Simulation summary

Formula	Space group	Theory	Remark	net magnetic moment μ [μB/atom]
Cs$_{2}$Ti$_{5}$O$_{10}$	Cmcm, no. 63	r2SCAN	the magnetic order is undecided	0.12
LiTeOF$_{5}$	P1, no. 1	r2SCAN	-	0.00
HfGaSn	P4/nmm, no. 129	r2SCAN	-	0.00
Er$_{5}$Pd$_{2}$Au	P4/ncc, no. 130	r2SCAN	4f moments left out	0.09
Cs$_{2}$Rb$_{3}$Na$_{2}$Ag$_{8}$V$_{5}$O$_{20}$	I222, no. 23	r²SCAN+rVV10	-	0.00
Zr$_{6}$As$_{5}$N$_{2}$H$_{2}$	R$\bar{3}$m, no. 166	r²SCAN+D4	-	0.00
Li$_{2}$BeO$_{2}$	I$\bar{4}$2d, no. 122	PBE0	-	0.00
Y$_{4}$Os$_{2}$N	Fd$\bar{3}$m, no. 227	r2SCAN	-	0.00
Mn$_{2}$AlO$_{6}$	Cmmm, no. 65	r2SCAN	-	0.22
ordered Hg$_{0.5}$Cd$_{0.5}$Al$_{2}$Te$_{4}$	C2, no. 5	r²SCAN+rVV10	-	0.00
Zn(OH)Cl	Pbca, no. 61	r²SCAN+rVV10	-	0.00
Li$_{2}$MgGeTe$_{4}$	I$\bar{4}$2m, no. 121	r²SCAN+rVV10	-	0.00
NaGa(PO4)F	C2/c	r2SCAN	-	0.00
SrLaPt$_{6}$P$_{2}$	P$\bar{4}$m2, no. 115	r2SCAN	-	0.00
CuBSe$_{2}$	P$\bar{4}$m2, no. 115	r²SCAN+rVV10	-	0.00
ZrRhAl$_{2}$	Cmcm, no. 63	r2SCAN	-	0.00
Pd3Ge2	Pnma	r2SCAN	-	0.00
Sc$_{3}$Ti$_{13}$C$_{8}$	R$\bar{3}$m, no. 166	r2SCAN	-	0.00
Si$_{16}$BC$_{14}$N	I$\bar{4}$2m, no. 121	r2SCAN	-	0.00
SnTe3	P21	r2SCAN	-	0.00
ordered In$_{0.25}$Ga$_{0.75}$As$_{0.75}$P$_{0.25}$	Pmn2$_{1}$, no. 31	r²SCAN+rVV10	-	0.00
Cu$_{9}$Mg$_{4}$Cd$_{2}$Sb$_{3}$O$_{18}$	C2/m, no. 12	r²SCAN+rVV10	-	0.00
RbInTeSe	Ima2, no. 46	r²SCAN+rVV10	-	0.00
Li2LaSi2C	I4/mmm	PBEsol	-	0.00